Calculated properties

At the rev-vdW-DF2 level, the MoSi2(110) surface step SiH2I2(a) → SiHI2(a) + H(a) (tetragonal phase, Mo/Si-terminated) (remark: it probably has a faster way to split) shows a d(Si–H) at the transition state for the bond being cleaved of 3.36 Å, an abs(ν_imag) at the TS, rigid slab of 499 1/cm, a net adsorbate charge at the transition state from Bader analysis of -1.02 e and a ΔE_ZPE‡ for the forward reaction of -0.02 eV.